Calculated properties

Ru<sub>2</sub>V<sub>3</sub> (#123), +1% biaxial strain in the (110) plane; MVS; near-Fermi-level density of states (DOS, window half-width ≈ 0.2 eV) 1.147 states/eV per atom
Ru<sub>3</sub>Cr (#221), +1.6% uniaxial strain along [001]; DFT (LDA); near-Fermi-level density of states (DOS, window half-width ≈ 0.2 eV) 1.087 states/eV per atom; Fermi-surface average of v<sub>F</sub> 4.309 10⁵ m/s
MgCo2 (Fd-3m); SCAN+rVV10; near-Fermi-level density of states (DOS, window half-width ≈ 0.2 eV) 0.804 states/eV per atom; electron spin polarization in an energy window around E<sub>F</sub> -61.36 %; maximum local spin moment 1.727 μB
Nb<sub>7</sub>Si (#139); DFT (LDA); near-Fermi-level density of states (DOS, window half-width ≈ 0.2 eV) 1.010 states/eV per atom
GaPtMo (#65), +1% uniaxial strain along [100]; HISS+SOC; near-Fermi-level density of states (DOS, window half-width ≈ 0.2 eV) 0.400 states/eV per atom
WHfCSi (#160); TPSS; near-Fermi-level density of states (DOS, window half-width ≈ 0.2 eV) 0.299 states/eV per atom; Fermi-surface average of v<sub>F</sub> 3.607 10⁵ m/s
PbTi<sub>4</sub>SiN<sub>2</sub> (#187); hybrid DFT (HSE06); near-Fermi-level density of states (DOS, window half-width ≈ 0.2 eV) 0.514 states/eV per atom
AlGa<sub>3</sub>Pt<sub>4</sub>Sr<sub>2</sub> (#115), +2% uniaxial strain along [001]; LAK; near-Fermi-level density of states (DOS, window half-width ≈ 0.2 eV) 0.437 states/eV per atom
CaAg2Si2 (I4/mmm), -1.2% biaxial strain in the (100) plane; DFT (r2SCAN); near-Fermi-level density of states (DOS, window half-width ≈ 0.2 eV) 0.264 states/eV per atom; total energy per atom referenced to zero strain 3.078 meV per atom; avg. in-plane stress (+ = tension) -2.239 GPa
Tl<sub>2</sub>AsBi (#122); AM05; near-Fermi-level density of states (DOS, window half-width ≈ 0.2 eV) 0.176 states/eV per atom
LaPd5Al4 (P4/mmm); hybrid DFT (HSE06); near-Fermi-level density of states (DOS, window half-width ≈ 0.2 eV) 0.295 states/eV per atom
CrB (#63); DFT (r2SCAN); near-Fermi-level density of states (DOS, window half-width ≈ 0.2 eV) 0.595 states/eV per atom; Fermi-surface average of v<sub>F</sub> 3.688 10⁵ m/s
InAlB2P4 (P3m1), -4.5% biaxial strain in the (0001) plane, other dimensions held; SCAN+rVV10; near-Fermi-level density of states (DOS, window half-width ≈ 0.2 eV) 0.196 states/eV per atom; total energy per atom referenced to zero strain 53.52 meV per atom; avg. in-plane stress (+ = tension) -11.96 GPa
SnCoIrMn (#216); MS0; near-Fermi-level density of states (DOS, window half-width ≈ 0.2 eV) 0.311 states/eV per atom; Fermi-surface average of v<sub>F</sub> 5.604 10⁵ m/s; electron spin polarization in an energy window around E<sub>F</sub> 63.17 %; maximum local spin moment 3.584 μB
Cr<sub>3</sub>C<sub>2</sub> (#63), +2.4% uniaxial strain along [010]; hybrid DFT (HSE06); near-Fermi-level density of states (DOS, window half-width ≈ 0.2 eV) 0.396 states/eV per atom; total energy per atom referenced to zero strain 7.130 meV per atom; stress along the uniaxial loading direction (positive for tension) 11.05 GPa
MnPd<sub>6</sub>Fe (#123); DFT (LDA); near-Fermi-level density of states (DOS, window half-width ≈ 0.2 eV) 0.764 states/eV per atom; electron spin polarization in an energy window around E<sub>F</sub> -6.15 %; maximum local spin moment 3.742 μB
Ag<sub>2</sub>CoSc<sub>3</sub> (#123), +1.5% biaxial strain in the (001) plane; MS0; near-Fermi-level density of states (DOS, window half-width ≈ 0.2 eV) 0.620 states/eV per atom; electron spin polarization in an energy window around E<sub>F</sub> 11.14 %; maximum local spin moment 1.375 μB
CoNiAs (P4/nmm); DFT (PBEsol); near-Fermi-level density of states (DOS, window half-width ≈ 0.2 eV) 0.338 states/eV per atom; total energy with respect to the P-62m structure -67.58 meV per atom
ZnCuRuSr (#160); vdW-DF-cx; near-Fermi-level density of states (DOS, window half-width ≈ 0.2 eV) 0.534 states/eV per atom
Al<sub>2</sub>NiSc (#63), +3.6% uniaxial strain along [100], other dimensions held; N12; near-Fermi-level density of states (DOS, window half-width ≈ 0.2 eV) 0.502 states/eV per atom
SnGa<sub>4</sub>Ca<sub>5</sub> (#123); HISS+SOC; near-Fermi-level density of states (DOS, window half-width ≈ 0.2 eV) 0.324 states/eV per atom
LaTiCu2Ni2 (P-3m1); DFT (r2SCAN); near-Fermi-level density of states (DOS, window half-width ≈ 0.2 eV) 0.645 states/eV per atom
PbZnS2 (P4/mmm), on the lattice of PbZnSe2; hybrid DFT (HSE06); near-Fermi-level density of states (DOS, window half-width ≈ 0.2 eV) 0.124 states/eV per atom
Co<sub>2</sub>MoTi<sub>3</sub>Si<sub>3</sub> (#38), -1% biaxial strain in the (001) plane; HSEsol+SOC; near-Fermi-level density of states (DOS, window half-width ≈ 0.2 eV) 0.370 states/eV per atom